| Formula | Space group | Theory | Heat of formation [eV/atom] |
|---|---|---|---|
| Hg2 S2 Te3 Zn3 | R3m, No. 160 | optB88-vdW | -0.43 |
| Al2 Be1 Se4 | I-4, No. 82 | r2SCAN+rVV10 | -0.99 |